Calculated properties

formula	space group	case	method	remark	energy difference ΔE with respect to the Pm ordered configuration [meV per atom]
monoclinic MgZnO2	Cm, #8	ordered, space group P3m1	rigid-ion Morse (force field)	-	0.471
orthorhombic Zr2CN	Pmmn, #59	-	PET-MAD-S 1.6 (machine-learned potential)	-	6.346
orthorhombic Pb8S3Se5	Pmm2, #25	-	DFT (LDA)	doubtful: it includes the strain energy of another functional's geometry	-1.527
triclinic ScInAl2N4	P1, #1	P1-ordered, unlike-pair fraction 56%	DFT-PBE	-	-8.457